ordered GaP0.4As0.4Sb0.2 (Imm2) / DFT-r2SCAN / bulk elastic modulus 74 GPa
AuIn2Cu2Sb (R-3m) / DFT-PBEsol / bulk elastic modulus 85 GPa